DFT results

crystal & space group & method & remark & result \\
\hline
tetragonal tantalum vanadium silicide Ta2VSi2 & P4/mbm & PBEsol & - & bulk modulus 218 GPa \\
monoclinic In2Se2S & Cm & MACE-MPA-0+D3(BJ) (machine-learned potential) & - & shear modulus (Hill average) 12.98 GPa; Young's modulus (Hill average) 34.35 GPa; Poisson's ratio (Hill average) 0.324 \\
Cs2Mn4Se3S & Amm2 & SevenNet-l3i5 (machine-learned potential) & not the ground state; doubtful: it relaxed to a cell whose proportions differ from the given one's by over 8% & energy of formation -0.6 eV per atom \\
trigonal ordered In0.5Ga0.5S & P3m1 & HISS & - & computed smallest direct gap 2.375 eV \\